Computed values

## W5Mo4 (space group I4/mmm, #139), (1 0 1) surface, 11.9 Å film
PBEsol results
density of states within about 0.2 eV of the Fermi energy: 0.781 states/eV per atom

## La2Ag4ZnAl3 (space group C222, #21)
PBEsol results
density of states within about 0.4 eV of the Fermi energy: 0.681 states/eV per atom

## Cr2AgS4 (space group C2/m, #12), (0 0 1) surface, 15.8 Å film
HSE06 results
electron work function: 5.45 eV

## Ga3AlN3P (space group Pm), Si substituting for N (site 1 of 3), 1 in 12
r2SCAN results
cell length a: 5.578 Å
cell length b: 3.377 Å
c lattice constant: 5.793 Å
mean dopant–neighbour distance over the 4 closest atoms: 2.305 Å
atomic volume change ΔΩ/Ω_0: 4.348 %

## NaLiZnTe2 (space group P3m1, #156), (11-20) surface, 8.8 Å film
r2SCAN results
surface energy per unit area: 0.29 J m-2

## ZrAuIn (space group F-43m, #216), (1 1 0) surface, 11.3 Å film
optB88-vdW results
theoretical E_g: 0.00 eV

## Cs2PtCl2Br2 (space group Pmm2, #25)
PBEsol results
bulk modulus B_0: 10 GPa

## SrInP (space group P4/nmm), (100) surface, 6.4 Å film
r2SCAN results
density of states within about 0.2 eV of the Fermi energy: 0.294 states/eV per atom

## TaPd2 (space group Immm, #71), Ni_Pd center, 1 in 18
PET-OMat-S (machine-learned potential) results
substitution energy E_sub: 0.46 eV

## KAsF6 (potassium hexafluoroarsenate) (space group R-3m, #166), (11-20) surface, 3.7 Å film
PET-MAD-S 1.6 (machine-learned potential) results
surface energy per unit area: 0.14 J m-2

## Mg3Y3CuSi2 (space group P-62m, #189)
PET-OMAD-S (machine-learned potential) results
lowest zone-centre optic mode frequency (negative when imaginary): 119.0 1/cm

## Y6Co2Zn (space group Immm, #71), Ta_Y center (13-fold site), 1 in 24
r2SCAN+SOC results
remark: doubtful: it includes the strain energy of another functional's geometry
substitution energy E_sub: 1.08 eV